DFT results

## Pt2SiY(101) surface (Pnma)
learned potential, on a structure that it relaxed and DFT didn't results
hydrogen adsorption energy predicted by a machine-learning interatomic potential on a structure optimised by the potential rather than by DFT: -0.53 eV